Calculated properties

compound; symmetry; functional; result
CeO8U3; Cmmm; HSE06; "magnitude of the largest U magnetic moment within atomic spheres 1.70 μ_B; magnitude of the largest Ce magnetic moment within atomic spheres 0.92 μ_B"
Au2Nb2Pt; Immm; r2SCAN; "optical reflectivity R at 450 nm 52 %; optical reflectivity R at 550 nm 54 %; optical reflectivity R at 633 nm 56 %; optical reflectivity R at 650 nm 56 %"
NaNpS2; I41/amd; r2SCAN; "effective density of states in the valence band at 300 K 3.7e+19 per cm³; separation of the two highest valence bands in the VBM spin channel 0.07 eV; energy spacing ΔE between the α- and β-spin valence-band tops 2.17 eV"
Br6CsKPu; Cc; r2SCAN+U; "electric field gradient V_zz at Cs 1.30 ×10²¹ V/m²; EFG asymmetry (Cs) 0.49; Cs quadrupolar coupling constant C_Q (absolute value) 0.108 MHz; highest-frequency Cs NQR line 0.023 MHz; electric field gradient V_zz at K 0.31 ×10²¹ V/m²; EFG asymmetry (K) 0.52"
CoCr3O24P6Te2; P1; r2SCAN+U; "onset of opposite-spin states below the top of the valence band 0.35 eV; absolute difference between majority- and minority-spin CBM energies 0.36 eV"
Ca6CrN5; P63/mcm; r2SCAN; "average Bader volume of Ca 13.7 Å^3; average Bader volume of Cr 19.9 Å^3; average Bader volume of N 20.6 Å^3"
Gd3NOTe2; Pnma; r2SCAN shifted to the HSE06 gap; "refractive index at 589 nm for light polarized along a 3.02; refractive index for 589 nm light polarised parallel to the b-axis 3.39; refractive index along the c axis at 589 nm 2.93"
SO2F2; P41212; r2SCAN; electronic band gap at the r2SCAN level without SOC 7.02 eV
AlTa2V3; R-3m; r2SCAN; "Ta 5d projected DOS at the Fermi level (states/eV per Ta atom) 0.73; V 3d projected DOS at the Fermi level (states/eV per V atom) 1.15; Al 3p projected DOS at the Fermi level (states/eV per Al atom) 0.14"
Al7Au2Ca3; R-3m; r2SCAN; "CIE L* 81; CIELAB a* 2; CIELAB yellow-blue coordinate b* 1; chroma (C*_ab) 2"
Ag2BaMg2Sn2; R-3m; r2SCAN; average volume per atom 25.7 Å³/atom
C15H17ClN2O; P-1; r2SCAN; electronic band gap at the r2SCAN level without SOC 1.73 eV